crystal & symmetry & case & functional & remark & result \\
\hline
Ag2ScAlO4 & R-3m & - & LDA+U & - & calculated minimum direct band gap 2.120 eV \\
WRu6Si5 & #65 & - & PET-OMat-S (machine-learned potential) & - & bulk modulus B 244 GPa \\
CoNi3Cu4 & #115 & - & r²SCAN & - & net spin moment 0.41 μB/atom \\
TaAg3Al2 & #194 & - & EAM (force field) & doubtful: it relaxed to a cell whose proportions differ from the given one's by over 8% & GH 21.80 GPa; aggregate Young's modulus Y (VRH) 60.53 GPa; C11 137.9 GPa; C12 83.80 GPa; C13 49.32 GPa; C33 174.0 GPa \\
cubic double perovskite strontium chromium rhenium oxide & - & - & GGA-PBEsol & doubtful: it includes the strain energy of another functional's geometry & E_form -2.45 eV atom⁻¹ \\
LaRuCoSi2 & #119 & - & HSE & doubtful: it includes the strain energy of another functional's geometry & E_form -0.80 eV atom⁻¹ \\
spinel cadmium aluminate & #227 & at 4 gigapascals & HSE & - & Hill-averaged Poisson ratio 0.343; speed of sound (longitudinal, polycrystalline) 7.686 km/s; polycrystalline shear wave velocity 3.754 km/s; Debye temperature (elastic) 576.7 K \\
V2MoO8 & Cmm2 & - & SCAN & - & harmonic average of the effective mass of holes over crystal directions 1.874 m_0 \\